Calculations on an isolated slab with 5 metal-atom layers built from bulk Fm-3m HfO2 in the (110) orientation (clean slab with symmetry constraints) with one-shot HSE06 on r2SCAN+rVV10 orbitals and geometries (remark: not checked against measurements) yield a bulk energy of the parent phase with respect to monoclinic P21/c bulk of 238.1 meV per cation.